{"formula": "Hf3Ni3Sb4", "sg": "I-43d", "xc": "optB88-vdW", "mass density [g/cm^3]": 10.59, "E_compound − E_competing phases [meV/atom]": 37}
{"formula": "KZr2Te4", "sg": "R-3m, #166", "xc": "optB86b-vdW", "mass density [g/cm^3]": 5.72, "E_compound − E_competing phases [meV/atom]": 11, "N(EF) [per eV per atom]": 0.45}